First-principles data

Formula  Space group  Theory  Result
InGa3P2As2  Amm2  HSE06  theoretical widest band gap in the vicinity of the Fermi level 1.346 eV; theoretical E_gap (HOMO-LUMO) 1.346 eV
Al2S2Se  C2/m  SevenNet-l3i5+D3(BJ) (machine-learned potential)  B0 32 GPa